Calculated properties

1. amorphous In-Ga-Zn oxide (In:Ga:Zn = 1:4:1), O atom (bonded to 2 Ga and 1 Zn; 3.37 Å from the defect) at interstitial H (charge +1; as a hydroxyl; nearest metals Ga at 2.4 Å, Zn at 2.5 Å, In at 2.6 Å, In at 2.8 Å and Zn at 3.4 Å): LAK on r2SCAN geometries (remark: such values missed their lab check; a learned potential made the glass) electric quadrupole coupling constant C_Q of the O-17 nucleus 5.44 MHz
2. W on Si's site near the interface of Si4O5N2 on Si(001), 1.4 Å into the amorphous Si4O5N2 from interface 2, at a site bonded to 1 N + 3 O: HSE06 (remark: one site in one model; includes a wider rearrangement of the stack; this method missed its lab check) effective electron correlation energy, U_eff, of the defect in charge state +1 1.30 eV
3. wurtzite GaN, P atom occupying a N lattice site adjacent to a N self-interstitial (P_N–N_i), charge state 0, Cs symmetry: RPBE at r2SCAN's lattice bond length r(N–P) in the defect centre 1.633 Å
4. amorphous In-Zn oxide (In:Zn = 5:1), In atom (bonded to 6 O; to 5 O without the defect; 3.65 Å from the defect) at an O vacancy (charge +2; the missing O was bonded to 4 In; nearest metals In at 1.8 Å, In at 2.4 Å, In at 2.9 Å, In at 3.0 Å and Zn at 3.2 Å): HSE06 on r2SCAN geometries (remark: such values missed their lab check, which had only other elements; a learned potential made the glass) QCC C_Q for In-115 -267 MHz
5. intermediate in the aqueous cleavage of the Si-Si bond of SiH(SiH3)F-SiH3 (a cluster model of silicon) by water (helped by NH3), 3 further explicit waters, etchant at 1 mol/L, associative path; at this point: adduct: B3LYP-D4/C-PCM interatomic distance r(Si-Si) for the bond to the departing group 2.351 Å, internuclear separation R(Si–O) of the new bond 1.784 Å, angle between the newly bound group and the leaving group at the reaction center 100 deg
6. reaction Ti(CH3)2(Cp)* → Ti(CH3)2* + (Cp)* on Si-terminated TiSi(210) (axes b < c < a): RPBE//rev-vdW-DF2 (remark: DFT didn't follow the whole path) barrier height from the adsorbed reactant to the transition state 1.17 eV
7. wurtzite AlN, Li atom occupying an Al lattice site adjacent to a N vacancy (Li_Al–V_N), charge -2, spin 1/2, about Cs symmetry, nucleus: N with 4 Al at 1.88 to 1.90 Å, 1.9 Å from the atom with the most spin: PBEsol on HSE06 geometries a_iso(¹⁴N) 16.6 MHz, dipolar hyperfine coupling T of ¹⁴N (A∥ = A_iso + 2T) 1.38 MHz, atomic spin population (Voronoi partitioning) 0.033 electrons
8. TiO2 in the rutile structure with 2 W in place of Ti and 1 vacant Ti site for every 16 formula units, lowest arrangement found, stress-free, space group Fmmm, the ideal rutile cell's axes a ≤ b: LDA (remark: not checked against measurements) unit-cell dimension a 4.578 Å, cell parameter along the b axis 4.578 Å, unit cell parameter c 2.914 Å, volume per f.u. 30.53 Å^3, largest departure of a unit-cell angle from 90° 0.4 deg
9. SiH3SiH2 on iPr-amd-precovered Co/Si-terminated CoSi(100) (1.3 iPr-amd/nm²), 1.56 nm² cell, iPr-amd: N,N'-diisopropylacetamidinate: optB88-vdW//rev-vdW-DF2 (remark: the same calculation in rev-vdW-DF2 missed its lab check on clean surfaces; the clean surface's cell may differ in width) ΔE_ads relative to the clean surface (positive = weaker adsorption) -0.15 eV
10. 2H-Se2W in P63/mmc, Mo atom occupying a W lattice site adjacent to H at an interstitial site (Mo_W–H_i), 2H polytype, at the measured lattice, charge +1, Cs symmetry, local vibrational mode: the 2nd highest of 3 found about its light atoms: PBEsol wave number within the harmonic approximation 1350 cm⁻¹
11. amorphous indium zinc oxide with an atomic In:Zn ratio of 1:2, In atom (bonded to 6 O at 2.08 to 2.33 Å), non-defective cell, melt-quench realization 7: r2SCAN with semicore states (remark: such values missed their lab check, which had only other elements; a learned potential made the glass) QCC C_Q for In-115 289 MHz
12. β-Si3N4(0001) surface terminated with 6.0 NH2 and 6.0 NH per nm², band of the symmetric N-H stretch of weakly hydrogen-bonded NH2 bonded to Hf and Si (one mode per cell) at the reacting site before the step N-Hf(NH2)(NEtMe)2* + NH3 → N-Hf(NH2)2(NEtMe)* + HNEtMe (earlier: Hf(NEtMe)4 binds at N-H and loses NEtMe as HNEtMe, then NH3 replaces the grafted group's NEtMe with NH2, releasing HNEtMe), cell area 1.5 nm²: PBEsol (remark: not checked against measurements) infrared intensity per cell for polarization perpendicular to the surface 0.2 km/mol